DFT results

| compound | space group | theory | result |
|---|---|---|---|
| calcium-ferrite-type CaGa2O4 | Pnma | DFT-r2SCAN | electrons per atom (filled shells, Ga 4s) 0.5; band centre from the valence band top (filled shells, Ga 4s) -5.32 eV; electrons per atom (filled shells, Ga 4p) 0.8; band centre from the valence band top (filled shells, Ga 4p) -3.15 eV; electrons per atom (filled shells, O 2p) 5.0; band centre from the valence band top (filled shells, O 2p) -1.97 eV |
| Rb3LaDy2Te6 | C2/m | r2SCAN+rVV10 | electrons per atom (filled shells, Te 5s) 1.7; band centre from the valence band top (filled shells, Te 5s) -9.88 eV; electrons per atom (filled shells, Te 5p) 4.8; band centre from the valence band top (filled shells, Te 5p) -1.51 eV |
| trigonal Ca₂Au₇Zn₁₂ intermetallic | No. 147 | DFT-r2SCAN | electrons per atom (filled shells, Au 5d) 9.8; band centre from the Fermi level (filled shells, Au 5d) -5.12 eV; electrons per atom (filled shells, Zn 3d) 10; band centre from the Fermi level (filled shells, Zn 3d) -7.57 eV |
| Ba4MgU3O12 | C2/m | r2SCAN+U | electrons per atom (filled shells, Ba 5p) 5.9; band centre from the valence band top (filled shells, Ba 5p) -13.61 eV; electrons per atom (filled shells, U 6d) 1.6; band centre from the valence band top (filled shells, U 6d) -5.46 eV; electrons per atom (filled shells, U 5f) 2.7; band centre from the valence band top (filled shells, U 5f) -2.66 eV |
| monoclinic MnPd₄Ag intermetallic | No. 12 | DFT-r2SCAN | electrons per atom (filled shells, Mn 3d) 5.4; band centre from the Fermi level (filled shells, Mn 3d) -3.09 eV; electrons per atom (filled shells, Pd 4d) 9.4; band centre from the Fermi level (filled shells, Pd 4d) -2.41 eV; electrons per atom (filled shells, Ag 4d) 9.8; band centre from the Fermi level (filled shells, Ag 4d) -4.57 eV |
| TiTa | P21/m | DFT-r2SCAN | electrons per atom (filled shells, Ti 3d) 2.9; band centre from the Fermi level (filled shells, Ti 3d) -1.29 eV; electrons per atom (filled shells, Ta 5d) 4.1; band centre from the Fermi level (filled shells, Ta 5d) -1.72 eV |
| monoclinic C₁₁H₂₀N₂O | No. 4 | r2SCAN+rVV10 | electrons per atom (filled shells, C 2p) 2.9; band centre from the valence band top (filled shells, C 2p) -4.77 eV; electrons per atom (filled shells, H 1s) 0.7; band centre from the valence band top (filled shells, H 1s) -4.91 eV; electrons per atom (filled shells, O 2p) 4.7; band centre from the valence band top (filled shells, O 2p) -2.72 eV |
| hexagonal lithium dysprosium germanide LiDyGe | No. 189 | DFT-r2SCAN | electrons per atom (filled shells, Dy 5d) 2.0; band centre from the Fermi level (filled shells, Dy 5d) -2.06 eV; electrons per atom (filled shells, Ge 4s) 1.4; band centre from the Fermi level (filled shells, Ge 4s) -8.04 eV; electrons per atom (filled shells, Ge 4p) 3.5; band centre from the Fermi level (filled shells, Ge 4p) -1.73 eV |
| tetragonal VNi₂Ru intermetallic | No. 123 | DFT-r2SCAN | electrons per atom (filled shells, V 3d) 3.9; band centre from the Fermi level (filled shells, V 3d) -2.72 eV; electrons per atom (filled shells, Ni 3d) 8.8; band centre from the Fermi level (filled shells, Ni 3d) -2.40 eV; electrons per atom (filled shells, Ru 4d) 7.4; band centre from the Fermi level (filled shells, Ru 4d) -3.19 eV |
| tetragonal V₁₂MoRu₃ intermetallic | No. 123 | DFT-r2SCAN | electrons per atom (filled shells, V 3d) 3.9; band centre from the Fermi level (filled shells, V 3d) -1.62 eV; electrons per atom (filled shells, Mo 4d) 5.5; band centre from the Fermi level (filled shells, Mo 4d) -2.27 eV; electrons per atom (filled shells, Ru 4d) 7.3; band centre from the Fermi level (filled shells, Ru 4d) -3.21 eV |
| orthorhombic PtAu₅ intermetallic | No. 65 | DFT-r2SCAN | electrons per atom (filled shells, Pt 5d) 9.2; band centre from the Fermi level (filled shells, Pt 5d) -2.38 eV; electrons per atom (filled shells, Au 5d) 9.7; band centre from the Fermi level (filled shells, Au 5d) -4.27 eV |
| orthorhombic Ag₂SbTe | No. 38 | DFT-r2SCAN | electrons per atom (filled shells, Te 5s) 1.9; band centre from the Fermi level (filled shells, Te 5s) -11.51 eV; electrons per atom (filled shells, Te 5p) 4.4; band centre from the Fermi level (filled shells, Te 5p) -3.18 eV |
| triclinic C₁₀H₁₂CdCl₂CuN₄O₇ | No. 2 | r2SCAN+rVV10 | electrons per atom (filled shells, Cl 3p) 5.7; band centre from the valence band top (filled shells, Cl 3p) -1.32 eV |
| monoclinic Sb₂(SO₄)₃ | No. 14 | DFT-r2SCAN | electrons per atom (filled shells, O 2p) 4.9; band centre from the valence band top (filled shells, O 2p) -3.24 eV |
| tetragonal lanthanum nickel indium arsenide La₂Ni₄InAs₃ | No. 115 | DFT-r2SCAN | electrons per atom (filled shells, La 5d) 2.3; band centre from the Fermi level (filled shells, La 5d) -2.82 eV; electrons per atom (filled shells, La 4f) 0.2; band centre from the Fermi level (filled shells, La 4f) -1.85 eV; electrons per atom (filled shells, Ni 3d) 8.9; band centre from the Fermi level (filled shells, Ni 3d) -1.82 eV |
| monoclinic Na₃SnSi₃O₉F | No. 12 | DFT-r2SCAN | electrons per atom (filled shells, O 2p) 5.2; band centre from the valence band top (filled shells, O 2p) -2.34 eV; electrons per atom (filled shells, F 2p) 5.8; band centre from the valence band top (filled shells, F 2p) -1.25 eV |
| monoclinic Er₃Cu₄Sn₄ intermetallic | No. 12 | DFT-r2SCAN | electrons per atom (filled shells, Er 5d) 2.2; band centre from the Fermi level (filled shells, Er 5d) -2.51 eV; electrons per atom (filled shells, Cu 3d) 9.7; band centre from the Fermi level (filled shells, Cu 3d) -3.26 eV; electrons per atom (filled shells, Sn 5s) 1.4; band centre from the Fermi level (filled shells, Sn 5s) -7.99 eV |
| tetragonal MnFe intermetallic | No. 129 | DFT-r2SCAN | electrons per atom (filled shells, Mn 3d) 5.7; band centre from the Fermi level (filled shells, Mn 3d) -2.50 eV; electrons per atom (filled shells, Fe 3d) 6.7; band centre from the Fermi level (filled shells, Fe 3d) -2.72 eV |
| tetragonal copper gold germanide CuAuGe | No. 129 | DFT-r2SCAN | electrons per atom (filled shells, Cu 3d) 9.7; band centre from the Fermi level (filled shells, Cu 3d) -3.17 eV; electrons per atom (filled shells, Au 5d) 9.6; band centre from the Fermi level (filled shells, Au 5d) -5.04 eV; electrons per atom (filled shells, Ge 4s) 1.7; band centre from the Fermi level (filled shells, Ge 4s) -8.47 eV |
| monoclinic lanthanum holmium palladium telluride LaHoPdTe₃ | No. 11 | r2SCAN+rVV10 | electrons per atom (filled shells, Te 5s) 1.7; band centre from the Fermi level (filled shells, Te 5s) -11.51 eV; electrons per atom (filled shells, Te 5p) 4.4; band centre from the Fermi level (filled shells, Te 5p) -3.17 eV |
| tetragonal VNiCuZn intermetallic | No. 99 | DFT-r2SCAN | electrons per atom (filled shells, Zn 3d) 10; band centre from the Fermi level (filled shells, Zn 3d) -7.71 eV |
| kappa-Hf₉Mo₄As | - | DFT-r2SCAN | electrons per atom (filled shells, As 4p) 3.8; band centre from the Fermi level (filled shells, As 4p) -4.43 eV |
| orthorhombic CsZnTiOF₅ | No. 74 | DFT-r2SCAN | electrons per atom (filled shells, O 2p) 4.9; band centre from the valence band top (filled shells, O 2p) -0.99 eV; electrons per atom (filled shells, F 2p) 5.7; band centre from the valence band top (filled shells, F 2p) -3.18 eV |
| monoclinic thallium zirconium fluoride TlZrF₅ | No. 14 | DFT-r2SCAN | electrons per atom (filled shells, Tl 6s) 1.9; band centre from the valence band top (filled shells, Tl 6s) -1.49 eV; electrons per atom (filled shells, Tl 6p) 0.4; band centre from the valence band top (filled shells, Tl 6p) -2.88 eV; electrons per atom (filled shells, Zr 4d) 1.5; band centre from the valence band top (filled shells, Zr 4d) -4.07 eV |
| C19H11F3FeO4 | P-1 | r2SCAN+rVV10 | electrons per atom (filled shells, O 2p) 4.4; band centre from the valence band top (filled shells, O 2p) -5.95 eV; electrons per atom (filled shells, F 2p) 5.1; band centre from the valence band top (filled shells, F 2p) -6.40 eV |
| Sr2IrN | I-42d | r2SCAN+rVV10 | electrons per atom (filled shells, Ir 5d) 7.8; band centre from the Fermi level (filled shells, Ir 5d) -3.02 eV; electrons per atom (filled shells, N 2p) 4.3; band centre from the Fermi level (filled shells, N 2p) -5.07 eV |
| CuSnAsS4 | Imma | DFT-r2SCAN | electrons per atom (filled shells, Cu 3d) 9.7; band centre from the valence band top (filled shells, Cu 3d) -1.99 eV; electrons per atom (filled shells, Sn 5s) 1.2; band centre from the valence band top (filled shells, Sn 5s) -8.60 eV; electrons per atom (filled shells, Sn 5p) 2.0; electrons per atom (filled shells, As 4s) 2.0 |
| hexagonal Ba₅Y₂Al₂ZrO₁₃ | No. 194 | DFT-r2SCAN | electrons per atom (filled shells, Zr 4d) 1.9; band centre from the valence band top (filled shells, Zr 4d) -2.43 eV; electrons per atom (filled shells, O 2p) 5.2; band centre from the valence band top (filled shells, O 2p) -1.54 eV |
| orthorhombic Ni₁₄PtSn intermetallic | No. 38 | DFT-r2SCAN | electrons per atom (filled shells, Ni 3d) 8.8; band centre from the Fermi level (filled shells, Ni 3d) -2.20 eV; electrons per atom (filled shells, Pt 5d) 9.0; band centre from the Fermi level (filled shells, Pt 5d) -4.30 eV; electrons per atom (filled shells, Sn 5s) 1.4; band centre from the Fermi level (filled shells, Sn 5s) -9.20 eV |
| Ge12Si17P3 | P1 | DFT-r2SCAN | electrons per atom (filled shells, P 3p) 3.6; band centre from the Fermi level (filled shells, P 3p) -5.05 eV |
| hexagonal silver nickel gold oxide AgNi₂AuO₄ | No. 187 | r2SCAN+U | electrons per atom (filled shells, O 2p) 5.0; band centre from the Fermi level (filled shells, O 2p) -4.07 eV |
| tetragonal strontium nickel palladium germanide Sr₂NiPd₄Ge₃ | No. 115 | DFT-r2SCAN | electrons per atom (filled shells, Ge 4p) 3.1; band centre from the Fermi level (filled shells, Ge 4p) -3.06 eV |